First-principles data

Task: estimate the r²SCAN result for intermetallic Y2Pd2Ag [P4/mbm].
Answer: Bader partial charge averaged over Y sites 1.72 e, Bader partial charge averaged over Pd sites -1.40 e and Bader partial charge averaged over Ag sites -0.65 e

Task: estimate the r²SCAN result for Hf3AuCN [P-3m1].
Answer: Bader partial charge averaged over Hf sites 1.89 e, Bader partial charge averaged over Au sites -1.49 e, Bader partial charge averaged over C sites -2.17 e and Bader partial charge averaged over N sites -2.00 e

Q: What does r²SCAN+rVV10 give for Cs3Tl2Br9 (cesium thallium bromide) [P-3m1]?
A: The Bader partial charge averaged over Cs sites is 0.86 e, the Bader partial charge averaged over Tl sites is 1.12 e and the Bader partial charge averaged over Br sites is -0.54 e.

Task: estimate the r²SCAN+rVV10 result for Y6AsTe5 [C2/m].
Answer: Bader partial charge averaged over Y sites 1.65 e, Bader partial charge averaged over As sites -2.27 e and Bader partial charge averaged over Te sites -1.52 e

Task: estimate the r²SCAN result for intermetallic PtAu3Ga2 [Cmc21].
Answer: Bader partial charge averaged over Pt sites -0.65 e, Bader partial charge averaged over Au sites -0.31 e and Bader partial charge averaged over Ga sites 0.79 e

Task: estimate the r²SCAN result for Au3Sn2Ge (gold tin germanide) [Cmc21].
Answer: Bader partial charge averaged over Au sites -0.65 e, Bader partial charge averaged over Sn sites 0.73 e and Bader partial charge averaged over Ge sites 0.51 e

Q: What does r²SCAN give for intermetallic Sr7Pd2Ag2 [Imm2]?
A: The Bader partial charge averaged over Sr sites is 1.16 e, the Bader partial charge averaged over Pd sites is -2.26 e and the Bader partial charge averaged over Ag sites is -1.78 e.

Task: estimate the r²SCAN result for SmCo2Ge2 (samarium cobalt germanide) [I4/mmm].
Answer: Bader partial charge averaged over Sm sites 1.58 e, Bader partial charge averaged over Co sites -0.26 e and Bader partial charge averaged over Ge sites -0.54 e

Q: What does r²SCAN give for ZrTa [P4/nmm]?
A: The Bader partial charge averaged over Zr sites is 0.53 e and the Bader partial charge averaged over Ta sites is -0.53 e.

Q: What does r²SCAN+U give for Ag7CoF12 (silver cobalt fluoride) [P-1]?
A: The Bader partial charge averaged over Ag sites is 0.93 e, the Bader partial charge averaged over Co sites is 1.95 e and the Bader partial charge averaged over F sites is -0.71 e.

Q: What does r²SCAN+U give for Sr3Fe2O8 (strontium iron oxide) [R-3m]?
A: The Bader partial charge averaged over Sr sites is 1.66 e, the Bader partial charge averaged over Fe sites is 1.84 e and the Bader partial charge averaged over O sites is -1.08 e.

Q: What does r²SCAN give for intermetallic ZrPt2Al4 [Pnma]?
A: The Bader partial charge averaged over Zr sites is 1.43 e, the Bader partial charge averaged over Pt sites is -4.02 e and the Bader partial charge averaged over Al sites is 1.65 e.

Task: estimate the r²SCAN result for Mn5B3 (manganese boride) [I4/mcm].
Answer: Bader partial charge averaged over Mn sites 0.53 e and Bader partial charge averaged over B sites -0.88 e

Task: estimate the r²SCAN result for PdSi2 [Cmce].
Answer: Bader partial charge averaged over Pd sites -0.92 e and Bader partial charge averaged over Si sites 0.46 e

Q: What does r²SCAN+U give for Ac2FeSbO7 [Imma]?
A: The Bader partial charge averaged over Fe sites is 1.95 e, the Bader partial charge averaged over Ac sites is 2.28 e, the Bader partial charge averaged over Sb sites is 3.01 e and the Bader partial charge averaged over O sites is -1.36 e.

Q: What does r²SCAN give for intermetallic Ba2Ca2Au3 [C2/m]?
A: The Bader partial charge averaged over Ba sites is 1.22 e, the Bader partial charge averaged over Ca sites is 1.28 e and the Bader partial charge averaged over Au sites is -1.67 e.

Q: What does r²SCAN+rVV10 give for Rb4Co2S5 (rubidium cobalt sulfide) [P-1]?
A: The Bader partial charge averaged over Rb sites is 0.81 e, the Bader partial charge averaged over Co sites is 0.90 e and the Bader partial charge averaged over S sites is -1.01 e.

Task: estimate the r²SCAN+rVV10 result for ordered Y2Sn0.25Ge0.75Te [R-3m].
Answer: Bader partial charge averaged over Y sites 1.72 e, Bader partial charge averaged over Sn sites -1.93 e, Bader partial charge averaged over Ge sites -2.09 e and Bader partial charge averaged over Te sites -1.40 e

Task: estimate the r²SCAN+rVV10 result for La4NSe2S [P2/m].
Answer: Bader partial charge averaged over La sites 1.57 e, Bader partial charge averaged over N sites -1.89 e, Bader partial charge averaged over Se sites -1.41 e and Bader partial charge averaged over S sites -1.56 e

Q: What does r²SCAN give for SrCaMgGa [F-43m]?
A: The Bader partial charge averaged over Sr sites is 1.18 e, the Bader partial charge averaged over Ca sites is 1.27 e, the Bader partial charge averaged over Mg sites is -0.53 e and the Bader partial charge averaged over Ga sites is -1.92 e.

Task: estimate the r²SCAN result for intermetallic NiRh3Zn4 [P4/mmm].
Answer: Bader partial charge averaged over Ni sites -0.16 e, Bader partial charge averaged over Rh sites -0.49 e and Bader partial charge averaged over Zn sites 0.41 e

Task: estimate the r²SCAN result for shandite-type Ni3Pb2Se2 [R-3m].
Answer: Bader partial charge averaged over Ni sites 0.07 e, Bader partial charge averaged over Pb sites 0.54 e and Bader partial charge averaged over Se sites -0.65 e

Q: What does r²SCAN+rVV10 give for TlScGeBr6 [P312]?
A: The Bader partial charge averaged over Tl sites is 0.73 e, the Bader partial charge averaged over Sc sites is 1.92 e, the Bader partial charge averaged over Ge sites is 1.03 e and the Bader partial charge averaged over Br sites is -0.61 e.

Task: estimate the r²SCAN result for intermetallic Mg2PdPt [I4/mmm].
Answer: Bader partial charge averaged over Mg sites 1.60 e, Bader partial charge averaged over Pd sites -1.20 e and Bader partial charge averaged over Pt sites -2.01 e

Task: estimate the r²SCAN+rVV10 result for CsPbYBr6 (cesium lead yttrium bromide) [P312].
Answer: Bader partial charge averaged over Cs sites 0.87 e, Bader partial charge averaged over Pb sites 1.22 e, Bader partial charge averaged over Y sites 2.10 e and Bader partial charge averaged over Br sites -0.70 e

Task: estimate the r²SCAN result for intermetallic Pd13Ga2 [P-1].
Answer: Bader partial charge averaged over Pd sites -0.11 e and Bader partial charge averaged over Ga sites 0.74 e

Q: What does r²SCAN give for KCaReH9 (potassium calcium rhenium hydride) [Pnma]?
A: The Bader partial charge averaged over K sites is 0.81 e, the Bader partial charge averaged over Ca sites is 1.48 e, the Bader partial charge averaged over Re sites is 1.11 e and the Bader partial charge averaged over H sites is -0.38 e.

Q: What does r²SCAN give for Rb3Hg2F7 (rubidium mercury fluoride) [I4/mmm]?
A: The Bader partial charge averaged over Rb sites is 0.91 e, the Bader partial charge averaged over Hg sites is 1.30 e and the Bader partial charge averaged over F sites is -0.76 e.

Task: estimate the r²SCAN+rVV10 result for C31H26N2O4S2 [P1].
Answer: Bader partial charge averaged over C sites 0.18 e, Bader partial charge averaged over H sites 0.04 e, Bader partial charge averaged over O sites -1.20 e, Bader partial charge averaged over N sites -1.29 e and Bader partial charge averaged over S sites 0.36 e

Q: What does r²SCAN give for MgFeP (magnesium iron phosphide) [P4/nmm]?
A: The Bader partial charge averaged over Mg sites is 1.64 e, the Bader partial charge averaged over Fe sites is 0.27 e and the Bader partial charge averaged over P sites is -1.91 e.

Q: What does r²SCAN give for PdPt3Ag2 [P-3m1]?
A: The Bader partial charge averaged over Pd sites is 0.12 e, the Bader partial charge averaged over Pt sites is -0.19 e and the Bader partial charge averaged over Ag sites is 0.22 e.

Q: What does r²SCAN give for Ti6Fe5Co [Cmmm]?
A: The Bader partial charge averaged over Ti sites is 1.29 e, the Bader partial charge averaged over Fe sites is -1.30 e and the Bader partial charge averaged over Co sites is -1.28 e.